vdW-DF3-opt1 predicts that NbCuAl (space group P6_3/mmc) has a formation energy of -0.2 eV per atom.

HSE predicts that TiFeMo (space group Imma) has a formation energy of 0.4 eV per atom.

GGA-PBEsol gives CoWN2 (space group P6_3mc) (remark: not the ground state) a formation energy of -0.2 eV per atom.

HSE predicts that FeIn (space group P6/mmm) has a formation energy of 0.0 eV per atom.

TPSS predicts that L12 TiNi3 (space group Pm-3m) has a formation energy of -0.5 eV per atom. In experiments on TiNi3 (hexagonal, P63/mmc), the formation enthalpy is -139.3 kJ/mol (298 K).

GGA-PBEsol predicts that SnSiO4 (space group P2221) has a formation energy of -2.1 eV per atom.

HSE06+D3(BJ) predicts that Ti2Ta2SeS (space group Imma) has a formation energy of -1.0 eV per atom.

LDA gives Ca2Mg2Si3Ge3 (space group Pm) (remark: doubtful: it includes the strain energy of another functional's geometry) a formation energy of -0.2 eV per atom.

optB88-vdW gives LaPtGe2Si (space group I4mm) a formation energy of -0.8 eV per atom.

r2SCAN+SOC gives La2PdCuGe2 (space group P-6m2) a formation energy of -0.9 eV per atom.

r2SCAN+SOC gives La2Al2TeSe3 (space group Pm) a formation energy of -1.5 eV per atom.

r2SCAN+rVV10 predicts that CBiO3 (space group R-3m) has a formation energy of -1.4 eV per atom.